First-principles data

Crystal; Method; Shortest centre–ligand Nb–N bond length [angstrom]; Largest Nb-N separation between central Nb and a ligand N [angstrom]; q(Nb) of the central atom, IAO [e]; Central-atom Nb charge from Bader charge analysis [e]
gaseous Nb(NH2)5; PBE0-D3(BJ); 1.971; 2.020; 1.62; 2.64